According to PBEsol, the band of the antisymmetric deformation of CH3 bonded to Pt (6 modes per cell) at the reacting site after the step Pt(MeCp)Me3 → C9H15Pt* + H* (Pt(MeCp)Me3 dissociates at a C-H bond of the ring's methyl) on clean Ir(111) surface (1.0 nm² cell) (remark: not checked against measurements; the product may have lower forms) has an IR band intensity per simulation cell (electric field along the surface normal) of 6.9 km/mol.